Calculated properties

extra Bi atom in porous organosilicate dielectric (SiCOH) with 2 CH3 : 3 Si, Fermi level in the centre of the gap
functional: r2SCAN+rVV10 on r2SCAN geometries
remark: not checked against measurements; the glass is a bond-switching model
most stable charge state: 0.00 e

aqueous-phase reaction of H2O with Ge(GeH₃)(OH)₂-GeH₃ (Ge cluster model) that breaks the Ge-Ge bond, no additional explicit waters, 1 M etchant, direct pathway without adduct formation
functional: ωB97M-V/C-PCM//B3LYP-D4
remark: this method missed its lab check; ωB97M-V's barriers for Ge and SiGe are far above those from measured etch rates
Gibbs energy barrier at 25 °C (largest rise from the reactants or any minimum reached first): 166.4 kJ/mol
log10 of the Eyring rate per bond in s⁻¹ (25 °C, in pure water): -16.4

La interstitial in a-W₄N, atom relaxed after insertion at the largest voids, unweighted mean over sites
functional: r2SCAN meta-GGA
remark: this method missed its lab check; a learned potential made the glass; other atoms move most in some hops; single hops understate the barrier to diffusion
barrier of the easiest single hop: 2.92 eV
solution energy at the easiest hop's saddle (against bulk La): 5.70 eV

the reaction Nb(CH3)3Cl2* → Nb(CH2)(CH3)2Cl2* + H* on Si-terminated NbSi2(10-12) precovered with 7.8 Cl per nm², 1.53 nm² cell
functional: r2SCAN+rVV10//rev-vdW-DF2
remark: the same calculation in rev-vdW-DF2 missed its lab check on clean surfaces' barriers; the layer has a lower arrangement that the search missed; the surface itself rearranges; the layer rearranges into a higher form than its reference, and a lower one may exist
energy of the transition state relative to the gas-phase reactant: 1.35 eV

an extra Zn atom in amorphous Zn2SiO4, charge +2, Fermi level at mid-gap, mean over cells' lowest sites
functional: HSE06 on r2SCAN geometries
remark: not checked against measurements; a learned potential made the glass
solution energy (against a free Zn atom): -2.73 eV

an adatom of Ni on free-standing monolayer GaTe
functional: rev-vdW-DF2
remark: the same atoms are lower as another defect; not checked against measurements
binding energy of the free neutral atom to the sheet (positive if bound): 3.27 eV

amorphous In-Ga-Zn oxide (In:Ga:Zn = 1:3:6), Zn atom (bonded to 4 O; 3.88 Å from the defect) at interstitial H (charge -1; as a hydroxyl; nearest metals Ga at 2.3 Å, Zn at 2.3 Å, Zn at 2.6 Å, Zn at 2.7 Å and Zn at 2.8 Å)
functional: LAK on r2SCAN geometries
remark: such values missed their lab check; a learned potential made the glass; metals trap two of the electrons, and in HSE06 such forms are almost never as stable as charge +1; the sign means little, as η is near 1
quadrupole coupling C_Q of ⁶⁷Zn: 21.2 MHz

amorphous GaZnO_x (Ga/Zn = 2/1), O atom (bonded to 2 Ga and 1 Zn; to 2 Ga and 2 Zn without the defect; 2.87 Å from the defect) at an O vacancy (charge +2; the missing O was bonded to 3 Ga; nearest metals Ga at 2.7 Å, Ga at 2.7 Å, Ga at 3.3 Å, Zn at 3.3 Å and Ga at 3.3 Å)
functional: r2SCAN meta-GGA
remark: not checked against measurements; a learned potential made the glass; without the cell's charged background, about 0.2 eV higher per unit of positive charge; with the core hole its sign may differ
initial-state O 1s binding-energy shift (relative to its element's mean in the defect-free film): -0.05 eV
initial-state O 1s binding-energy shift (relative to the same atom without the defect): -0.38 eV

amorphous GaZnO_x (Ga/Zn = 1/2), O atom (bonded to 4 Zn; 3.52 Å from the defect) at interstitial H (charge -1; as H on metal; nearest metals Zn at 1.7 Å, Ga at 1.7 Å, Zn at 2.7 Å, Zn at 3.0 Å and Zn at 3.1 Å)
functional: LAK on r2SCAN geometries
remark: such values missed their lab check; a learned potential made the glass; usually not the lowest form at this charge
quadrupole coupling C_Q of ¹⁷O: -1.88 MHz

a C dangling bond (backed by three Si) with added Cl near the interface of Al2O3 on 4H-SiC(0001), 1.1 Å into the 4H-SiC from interface 2, the C face, (000-1), of 4H-SiC against Al2O3
functional: HISS
remark: one site in one model; a lower structure may be missing; the passivant also bonds to other atoms; the passivant doesn't stay bonded at the defect; the defect moves or rebonds away from this site; its depth differs with its charge; the same calculation in HSE06 missed its lab check
transition level above valence band of 4H-SiC (0/-1): 0.79 eV

decomposition of surface-bound (CH₃)₃CNH₂ to surface-bound CH₃C(CH₂)(CH₃)NH₂ and H on Ir(111) with 6.8 coadsorbed Cl atoms per nm², surface cell area 1.03 nm²
functional: r2SCAN+rVV10//rev-vdW-DF2
remark: the same calculation in rev-vdW-DF2 missed its lab check on clean surfaces' barriers; any barrier to entering the layer is left out
energy of the transition state relative to the gas-phase reactant: -1.02 eV

amorphous Si₃N₄ slab bearing 4.3 NH₂ and 4.3 NH per square nanometer of surface, band of the umbrella of CH3 bonded to Si (3 modes per cell) at the reacting site after the step N-H* + SiMe3(NMe2) → N-SiMe3* + HNMe2, cell area 1.2 nm²
functional: DFT (PBEsol)
remark: not checked against measurements; one small patch, and a learned potential made the glass; the product may have lower forms
infrared intensity (per cell, field normal to the surface): 18 km/mol